{"formula": "thallium sodium silver selenide TlNaAg₂Se₂", "sg": "P3̄m1", "xc": "TPSSh", "calculated lowest direct bandgap [eV]": 0.494}
{"formula": "Sn₂TiS₂Se₄", "sg": "P3̄m1", "xc": "rVV10", "remark": "without LO-TO splitting", "maximum zone-center phonon frequency (no LO-TO splitting) [cm^-1]": 271}
{"formula": "calcium gallium nitride CaGaN", "sg": "P4/nmm", "xc": "PBEsol", "electronic density of states near the Fermi level (within about 0.2 eV) [states/eV per atom]": 0.145, "shear modulus (VRH average) [GPa]": 53.65, "VRH-averaged elastic modulus E [GPa]": 132.8, "elastic stiffness coefficient c11 [GPa]": 136.8, "elastic stiffness coefficient c12 [GPa]": 57.33, "elastic stiffness coefficient c13 [GPa]": 40.69}
{"formula": "Ti₂WCu intermetallic", "sg": "P4/mmm", "xc": "PET-OMat-S (machine-learned potential)", "formation energy from the elements [eV per atom]": -0.07}
{"formula": "Mg3WN3", "sg": "Cmcm", "xc": "r2SCAN", "volume [A^3/atom]": 11.5}
{"formula": "ordered Mg₀.₂₅Zn₀.₇₅O", "sg": "P3m1", "case": "uniaxially strained by +1.5% along [0001]", "xc": "CHGNet 0.3.0 (machine-learned potential)", "strain energy [meV/atom]": 0.866, "uniaxial stress σ (positive in tension) [GPa]": 1.571}
{"formula": "AlBN₂", "sg": "R3m", "case": "uniaxially strained by -0.8% along [0001]", "xc": "LDA", "strain energy [meV/atom]": 1.095, "uniaxial stress σ (positive in tension) [GPa]": -5.471}
{"formula": "calcium tin nitride CaSn₂N₂", "sg": "R3̄m", "xc": "vdW-DF2", "harmonic average of the effective mass of holes over crystal directions [m_0]": 0.427, "shear modulus (VRH average) [GPa]": 13.36, "VRH-averaged elastic modulus E [GPa]": 35.18, "elastic stiffness coefficient c11 [GPa]": 124.2, "elastic stiffness coefficient c12 [GPa]": 39.10}
{"formula": "rhodium palladium arsenide RhPdAs", "sg": "F4̄3m", "case": "at the lattice parameters of RhNiAs", "xc": "HSEsol+SOC", "electronic density of states near the Fermi level (within about 0.2 eV) [states/eV per atom]": 0.332, "average band velocity magnitude at EF [10⁵ m/s]": 6.470}
{"formula": "calcium strontium titanium oxide Ca₂SrTi₂O₇", "sg": "I4/mmm", "xc": "MACE-MPA-0 (machine-learned potential)", "elastic stiffness coefficient c44 [GPa]": 87.21, "Poisson's ratio νH in the Hill approximation": 0.256, "longitudinal sound speed in the polycrystalline material [km/s]": 8.135, "aggregate shear-wave velocity VS [km/s]": 4.657, "Debye temperature from elastic constants [K]": 662.7}
{"formula": "Cs₅HBrF₃", "sg": "Cm", "xc": "PBEsol", "formation energy from the elements [eV per atom]": -1.98}
{"formula": "tin tantalum niobium oxide Sn₂TaNbO₇", "sg": "Cm", "case": "uniaxially strained by +3% along [001]", "xc": "r2SCAN", "remark": "doubtful: two programs disagree under PBEsol", "longest Sn–neighbour distance in the first coordination sphere [Å]": 2.731}